Calculated properties

r2SCAN+rVV10 run on BiAu2Ca3 in Pnma finished: bulk modulus B0 = 48 GPa
DFT-r2SCAN run on In3CuSe5 in C2221 finished: bulk modulus B0 = 37 GPa
DFT-r2SCAN run on La2Al7 in C2/m finished: bulk modulus B0 = 71 GPa
r2SCAN+rVV10 run on Bi2InAu3 in Cmcm finished: bulk modulus B0 = 89 GPa
DFT-r2SCAN run on AgPr2Si3 in P6/mmm finished: bulk modulus B0 = 93 GPa
DFT-r2SCAN run on Ta8CN7 in Fm-3m finished: bulk modulus B0 = 343 GPa
r2SCAN+U run on Sr3Mo2O7 in C2/c finished: bulk modulus B0 = 146 GPa
r2SCAN+rVV10 run on Cu3PTe4 in Pmn21 finished: bulk modulus B0 = 62 GPa
DFT-r2SCAN run on FeSrN2 in P-1 finished: bulk modulus B0 = 82 GPa
DFT-r2SCAN run on ZnMoO4 in P2/c finished: bulk modulus B0 = 148 GPa
r2SCAN+D4 run on ScTe5 in Cmcm finished: bulk modulus B0 = 22 GPa
DFT-r2SCAN run on Cr2Hf2C3 in C2/m finished: bulk modulus B0 = 190 GPa